We ran HSE12s on BaPtSn3 (I4mm) and found that its density of electronic states g(E) within roughly 0.4 eV on either side of the Fermi level is 0.297 states/eV per atom.
When LuAgZn2 (Fm-3m) is calculated with r2SCAN, the density of electronic states g(E) within roughly 0.2 eV on either side of the Fermi level is 0.331 states/eV per atom, the mean magnitude of the group velocity on the Fermi surface is 7.365 10⁵ m/s, the directionally averaged bare plasma frequency is 5.362 eV and the orientationally averaged ρλ figure of merit is 13.52 10⁻¹⁶ Ω m².